DFT results

HSE06 run on 4H-SiC [P63mc], Ga on Si's site next to O on C's site, 4H polytype, charge 0, spin 1/2, on the hexagonal site of Si and the quasi-cubic site of C, about C1 symmetry, nucleus: C with 4 Si at 1.88 to 1.89 Å, 4.6 Å from the atom with the most spin finished: carbon-13 contact hyperfine coupling = 28.6 MHz, b(¹³C) (where A∥ = a + 2b) = 1.10 MHz, spin density integrated over the atom's Voronoi cell = 0.014 electrons, local s-channel spin population (PAW-sphere projection) = 0.004 electrons, net p-electron spin within the atom's projector augmented-wave sphere = 0.006 electrons
HSE06 run on C [Fd-3m], Fe on C's site, charge +1, spin 1/2, about D2d symmetry, nucleus: C with 4 C at 1.51 to 1.55 Å, 2.54 Å from the atom with the most spin, mean of 4 alike finished: carbon-13 contact hyperfine coupling = 19.4 MHz, b(¹³C) (where A∥ = a + 2b) = 2.65 MHz, spin density integrated over the atom's Voronoi cell = 0.014 electrons, local s-channel spin population (PAW-sphere projection) = 0.003 electrons, net p-electron spin within the atom's projector augmented-wave sphere = 0.010 electrons